PBE+D3(BJ) gives germanium-site gallium (Ga(Ge)) (site 2 of 4) in triclinic Si2GeN4 (space group P1, #1) (1 in 4) (remark: doubtful: it includes the strain energy of another functional's geometry) a substitutional energy of 1.20 eV.
PBEsol gives Co substituting for Cu in CuAu-ordered CuInS2 (space group P-4m2) (1 in 8) a substitutional energy of 0.98 eV.
r2SCAN predicts that aluminum-site germanium (Ge(Al)) in tetragonal NaAlSi (space group P4/nmm, #129) (1 in 8) has a substitutional energy of 0.88 eV.
PBE+D4 predicts that Mg substituting for Ag (next to 3 Br and 3 Cl) in Ag3ClBr2 (space group P-3m1) (1 in 12) (remark: doubtful: it includes the strain energy of another functional's geometry) has a substitutional energy of -1.73 eV.
PBEsol predicts that chlorine-site selenium (Se(Cl)) in rhombohedral KZn2BO3Cl2 (space group R32, #155) (1 in 8) has a substitutional energy of 3.14 eV.
PBE gives lithium-site cadmium (Cd(Li)) in rocksalt lithium fluoride (1 in 16) (remark: doubtful: it includes the strain energy of another functional's geometry) a substitutional energy of 5.72 eV.
r2SCAN+D4 gives nitrogen-site oxygen (O(N)) (site 2 of 6) in trigonal In2Ga3AlN6 (space group P3m1, #156) (1 in 18) (remark: doubtful) a substitutional energy of -1.48 eV.
PBEsol predicts that bromine-site selenium (Se(Br)) in CsCl-type caesium bromide (1 in 16) has a substitutional energy of 3.13 eV.
PBEsol predicts that Zn substituting for Al (next to 7 Al and 7 Co) in Co7Al9 (space group Pm-3m) (1 in 18) has a substitutional energy of 0.85 eV.
PBEsol predicts that S substituting for N in w-BN (space group P63mc) (1 in 36) (remark: doubtful: it includes the strain energy of another functional's geometry) has a substitutional energy of 8.50 eV.
PBE+D3 predicts that selenium-site arsenic (As(Se)) (site 3 of 3) in trigonal In2Ga2Se3Te (space group P3m1, #156) (1 in 12) (remark: doubtful: it includes the strain energy of another functional's geometry) has a substitutional energy of 1.43 eV.
PBE predicts that germanium-site gallium (Ga(Ge)) in orthorhombic ordered TiSi0.5Ge0.5 (space group Pmmm, #47) (under -1.2% of biaxial strain in the (100) plane (on the ordered crystal's own axes), 1 in 8) has a substitutional energy of 0.08 eV.
PBE gives Re substituting for Mo in TaMoS4 (space group P-6m2) (under -1.2% of biaxial strain in the (0001) plane, 1 in 4) (remark: doubtful: it includes the strain energy of another functional's geometry) a substitutional energy of 1.28 eV.
r2SCAN gives germanium-site antimony (Sb(Ge)) (site 1 of 3) in trigonal ordered Si0.5Ge0.5 (space group P3m1, #156) (1 in 12) (remark: doubtful: it includes the strain energy of another functional's geometry) a substitutional energy of 1.07 eV.
r2SCAN gives tungsten-site indium (In(W)) (site 2 of 2) in trigonal NbW2MoSe8 (space group P3m1, #156) (1 in 8) (remark: doubtful: it includes the strain energy of another functional's geometry) a substitutional energy of 3.97 eV.
PBEsol gives oxygen-site nitrogen (N(O)) in tetragonal thorium(IV) oxide (ThO2) (space group I4/mmm, #139) (under -2% of biaxial strain in the (001) plane, 1 in 16) a substitutional energy of 5.77 eV.
PET-OMat-S (machine-learned potential) predicts that sulfur-site antimony (Sb(S)) in a sheet of ordered GeSe0.75S0.25 (1 in 4) has a substitutional energy of 1.38 eV.
r2SCAN predicts that aluminum-site tin (Sn(Al)) (site 1 of 2) in orthorhombic InB2AlP4 (space group Amm2, #38) (1 in 4) has a substitutional energy of 2.49 eV.
PBE predicts that molybdenum-site tantalum (Ta(Mo)) (site 3 of 3) in monoclinic W2Mo5 (space group C2/m, #12) (1 in 20) has a substitutional energy of -0.53 eV.
PBEsol gives Al substituting for Ge (site 1 of 2) in SnGe2SiO8 (space group Imm2) (1 in 6) a substitutional energy of -2.05 eV.
PBE gives titanium-site tantalum (Ta(Ti)) in half-Heusler TiPtSn (1 in 8) (remark: doubtful: it includes the strain energy of another functional's geometry) a substitutional energy of 1.57 eV.
r2SCAN gives Zr substituting for Th in ThBiSe (space group P4/nmm) (1 in 8) a substitutional energy of 1.81 eV.
PBEsol predicts that nitrogen-site sulfur (S(N)) in trigonal HfNbCN (space group P3m1, #156) (1 in 9) has a substitutional energy of 2.38 eV.
MACE-MPA-0 (machine-learned potential) gives chlorine-site selenium (Se(Cl)) (next to 1 Mg and 2 Zn) in a sheet of Mg2ZnCl6 (1 in 18) a substitutional energy of 2.03 eV.
LDA gives selenium-site bismuth (Bi(Se)) (site 3 of 3) in trigonal SnGeSSe3 (space group P3m1, #156) (1 in 12) (remark: doubtful: it includes the strain energy of another functional's geometry) a substitutional energy of 0.11 eV.
SevenNet-0+D3(BJ) (machine-learned potential) predicts that selenium-site chlorine (Cl(Se)) (site 2 of 2) in trigonal ordered ZnS0.5Se0.5 (space group P3m1, #156) (1 in 8) has a substitutional energy of -0.18 eV.
PBEsol predicts that tin-site gallium (Ga(Sn)) in monoclinic SnSi2O6 (space group C2, #5) (1 in 4) has a substitutional energy of 1.16 eV.
PBEsol gives hafnium-site niobium (Nb(Hf)) (site 1 of 2) in monoclinic Hf3C2N (space group C2/m, #12) (1 in 15) a substitutional energy of 1.07 eV.
revPBE gives tungsten-site niobium (Nb(W)) in orthorhombic IrWO5 (space group Amm2, #38) (1 in 4) (remark: doubtful: it includes the strain energy of another functional's geometry) a substitutional energy of -2.04 eV.
PET-MAD-S 1.6 (machine-learned potential) gives selenium-site iodine (I(Se)) (next to 3 Hf) in hexagonal TaHfSe4 (space group P-6m2, #187) (1 in 16) (remark: doubtful: it includes the strain energy of another functional's geometry) a substitutional energy of 0.18 eV.
PBE gives silicon-site gallium (Ga(Si)) (next to 1 Si and 3 Sn) in trigonal ordered Si0.5Ge0.25Sn0.25 (space group P3m1, #156) (1 in 18) a substitutional energy of 0.09 eV.
MACE-MPA-0+D3(BJ) (machine-learned potential) gives aluminum-site cadmium (Cd(Al)) (6-fold site) in monoclinic Sc3YAl2N6 (space group C2, #5) (1 in 6) a substitutional energy of 3.49 eV.